Crystal & Space group & Case & Theory & Remark & Result \\
\hline
polar o-phase (Pca21) Hf$_{0.5}$Zr$_{0.5}$O$_2$ (100) film with 6 layers of metal ions and vacuum on both sides & - & 4 H$_2$O adsorbed for every 26 Å² of each face, alternately stacked Hf and Zr planes, polar direction parallel to c & r2SCAN+rVV10 & not checked against measurements & formation energy relative to monoclinic P21/c bulk and gas-phase H$_2$O at 0 K -248.0 meV per cation; parent-crystal ΔE vs. bulk monoclinic (P21/c) 38.7 meV per cation \\
gaseous NO2 & - & name: nitrogen dioxide & ωB97M-V//ωB97X-D3(BJ) & - & adiabatic electron affinity (EA_a) 2.27 eV \\
ZrO$_2$ (polar orthorhombic, No. 29) doped with Gd and Nb on 6.25% and 6.25% of the cation sites respectively & - & unstressed, disorder represented by a single Zr$_{28}$Gd$_2$Nb$_2$O$_{64}$ quasirandom cell & r2SCAN+rVV10 & - & one third of the trace of the static dielectric tensor at fixed strain 26.3; static relative permittivity ε$_r$ along the long axis a at constant strain 22.2; ε$_{22}$^S (static) 28.5; static relative permittivity ε$_r$ along the polar c-axis at constant strain 28.4 \\
β-Si$_3$N$_4$(0001) functionalized with NH$_2$ at 6.0/nm² and NH at 6.0/nm² & - & band of the symmetric N-H stretch of hydrogen-bonded NH2 bonded to Si (one mode per cell) at the reacting site after the step N-H* + Hf(MeCp)2Me(OMe) → N-Hf(MeCp)2(OMe)* + CH4, supercell cross-section 1.5 nm² & r2SCAN+rVV10 & such values missed their lab check in r2SCAN+rVV10; the product may have lower forms; rough for a hydrogen-bonded group & fundamental frequency in the Morse oscillator model 3330 cm⁻¹ \\
gas-phase dissociative electron attachment e⁻ + SiMe2(nBu) → SiMe(nBu)⁻ + CH3 & - & - & PBE0-D3(BJ)//ωB97X-D3(BJ) & not checked against measurements & E$_{th}$ (thermochemical, 0 K) 2.25 eV \\
a single Rh adatom at an A step (with a square microfacet), with Bi in every second site of its edge, of Rh(111) & - & - & transition-state theory on PBEsol & the same calculation in r2SCAN+rVV10 missed its lab check on barriers; the adatom is metastable, as it's lower once it enters or rearranges the surface; the added element's arrangement is assumed & terrace site-to-site jump frequency per path at 25 °C 1.3e+10 s⁻¹; terrace site-to-site jump frequency per path at 100 °C 3.5e+10 s⁻¹ \\
pseudomorphic Ni/Nb(110) & - & - & rev-vdW-DF2 & the same calculation in r2SCAN+rVV10 missed its lab check on wetting & energy change per atom on transferring metal from its unstrained bulk to monolayer 1 (negative when it wets) -0.17 eV; per-atom energy of added monolayer 2 with the unstrained bulk metal as zero 0.64 eV; per-atom energy of added monolayer 3 with the unstrained bulk metal as zero 0.37 eV; Δγ = (E$_{ML}$/sub − E$_{sub}$ − N E$_{bulk}$)/A -0.35 J/m²; energy cost per atom of placing the first monolayer in the second layer, with the substrate's top layer above it 0.34 eV \\
Al$_2$Ca$_3$Ge$_2$ & No. 71 & r²SCAN geometry, a < b < c setting & HSE06 & - & specific Sharvin conductance, (111) plane 0.249 ×10¹⁵ S/m² \\
AlB2-type LuB2 & P6/mmm & r2SCAN structure & PBEsol & - & v$_F$ (Fermi-surface average) 7.11 ×10⁵ m/s \\
the gas-phase dissociative electron attachment e⁻ + InHMeCl → InHCl⁻ + CH3 & - & - & ωB97M-V//ωB97X-D3(BJ) & not checked against measurements & E$_{th}$ (thermochemical, 0 K) 0.54 eV \\
CH$_2$ on Al-terminated θ-CuAl$_2$(001) & - & - & rev-vdW-DF2 & this method missed its lab check & formation energy referenced to gas-phase CH$_4$ and H$_2$ 0.26 eV \\
gaseous Ta(NtBu)(NH2)3 & - & name: triamido(tert-butylimido)tantalum & ωB97M-V without VV10//ωB97X-D3(BJ) & not checked against measurements & mean static electronic polarizability volume α′ 19.5 Å^3 \\
CH$_3$O/Mo(321) & - & cell cross-section 1.11 nm^2 & rev-vdW-DF2 & - & Ē_f per adsorbate (θ = 0.9 nm⁻², zero of energy: CH$_4$(g), H$_2$O(g), H$_2$(g)) -0.82 eV; Ē_f per adsorbate (θ = 3.6 nm⁻², zero of energy: CH$_4$(g), H$_2$O(g), H$_2$(g)) -0.81 eV; Ē_f per adsorbate (θ = 5.4 nm⁻², zero of energy: CH$_4$(g), H$_2$O(g), H$_2$(g)) -0.76 eV; Ē_f per adsorbate (θ = 8.1 nm⁻², zero of energy: CH$_4$(g), H$_2$O(g), H$_2$(g)) -0.55 eV; Ē_f per adsorbate (θ = 9.0 nm⁻², zero of energy: CH$_4$(g), H$_2$O(g), H$_2$(g)) -0.44 eV; Ē_f per adsorbate (θ = 10.8 nm⁻², zero of energy: CH$_4$(g), H$_2$O(g), H$_2$(g)) -0.17 eV \\
isolated slab with 6 metal-atom layers built from bulk P42/nmc HfO$_2$ in the (101) orientation & - & 3.6 × 3.6 × 5.2 Å cell setting, bare surfaces, 2 Hf replaced by In in the 2nd cation layer and 1 O removed from the slab per 45 Å² cell & one-shot HSE06 on r2SCAN+rVV10 orbitals and geometries & not checked against measurements; the doped film is only metastable & solution energy (taking up bixbyite In2O3 and giving off monoclinic HfO2) 0.067 eV per In \\
gas-phase reaction WF6 + SiH(NH2)3 → WHF5 + SiF(NH2)3 & - & second reactant: a molecular model of a hydride on nitride; surface modeled: silicon nitride & PW6B95-D3(BJ)//ωB97X-D3(BJ) & not checked against measurements; part of the path wasn't followed, so the barrier may be higher & singlet TS enthalpy relative to isolated reactants (T = 298 K) 37.5 kJ/mol \\
C15 Rh$_2$Y & - & geometry optimized at the r²SCAN level & LAK + Boltzmann transport with a constant mean free path & not checked against measurements & transverse orbital magnetoresistance Δρ/ρ at Bλ = 100 T nm (averaged over three axes) 2.6 %; transverse orbital magnetoresistance Δρ/ρ at Bλ = 1000 T nm (averaged over three axes) 63 %; ordinary (orbital) longitudinal magnetoresistance averaged over three axes at a field–mean-free-path product of 100 T nm 0.77 %; ordinary (orbital) longitudinal magnetoresistance averaged over three axes at a field–mean-free-path product of 1000 T nm 14 % \\